DFT results

Task: estimate the PBEsol result for the (0001) facet of Mg3Nb6O11 (P-3m1).
Answer: surface energy γ 1.49 J/m2

Q: What does r²SCAN give for the (011) facet of ScRh2Sn2 (Pmmn)?
A: The surface energy γ is 1.21 J/m2.

Task: estimate the r²SCAN+rVV10 result for the (010) facet of Ag2HgSiSeS3 (Cm) (remark: perhaps lowered by a distortion).
Answer: surface energy γ 0.48 J/m2

Q: What does r²SCAN give for the (112) facet of MnFeCo2 (P4/mmm)?
A: The surface energy γ is 2.72 J/m2.

Q: What does r²SCAN give for the (111) facet of Ta4NiB (P4/mcc) (nonmagnetic calculation)?
A: The surface energy γ is 3.20 J/m2.

Task: estimate the r²SCAN+rVV10 result for the (111) surface of SnGe3 (P-4m2).
Answer: surface energy γ 1.05 J/m2

Task: estimate the r²SCAN result for the (112) facet of YIrAl (Pnma).
Answer: surface energy γ 1.49 J/m2

Q: What does r²SCAN give for the (101) facet of HfTa5C5 (C2/m)?
A: The surface energy γ is 2.03 J/m2.

Task: estimate the r²SCAN result for the (103) surface of Hf3SiO8 (I-42m).
Answer: surface energy γ 1.63 J/m2

Q: What does r²SCAN give for the (0001) surface of La5Pb3 (P63/mcm)?
A: The surface energy γ is 0.73 J/m2.

Q: What does r²SCAN+rVV10 give for the (110) facet of BeSiAs2 (Pna21) (remark: may be polar)?
A: The surface energy γ is 1.09 J/m2.

Q: What does r²SCAN+rVV10 give for the (10-10) facet of Mg2CdSe3 (P63mc)?
A: The surface energy γ is 0.53 J/m2.

Task: estimate the r²SCAN result for the (0001) facet of VCrGeC (P-3m1) (nonmagnetic calculation).
Answer: surface energy γ 2.14 J/m2

Task: estimate the r²SCAN result for the (001) surface of ReCd11As24 (C222) (remark: may be polar).
Answer: surface energy γ 0.53 J/m2

Task: estimate the r²SCAN result for the (110) surface of Ruddlesden-Popper Sr2TiO4 (I4/mmm).
Answer: surface energy γ 1.00 J/m2

Q: What does r²SCAN give for the (001) facet of Mg8Hg3RhS12 (P1)?
A: The surface energy γ is 0.48 J/m2.